Simulation summary

crystal & space group & method & atomic volume [A^3/atom] \\
\hline
ZrTiMo2N4 & Pmmm & r2SCAN meta-GGA & 10.4 \\
Si5Ge3 & P1 & r2SCAN meta-GGA & 19.3 \\